C (Fd-3m), W on C's site, neutral, 2 unpaired electrons by DFT-PBEsol (remark: from a small supercell, whose images affect the defect strongly) → interatomic separation r(W-C) for the 4 C atoms closest to W 1.87 Å, radial force constant kr between W and each of its 4 nearest C neighbours 35.7 eV/Å²